With DFT (PBE), we obtain for EuLiPSe4 [Ama2] a site-resolved spin magnetic moment of Eu of 6.75 μB. Calculations on Ir2EuSi2 [I4/mmm] with HSE06 hybrid DFT yield a site-resolved spin magnetic moment of Eu of 6.85 μB.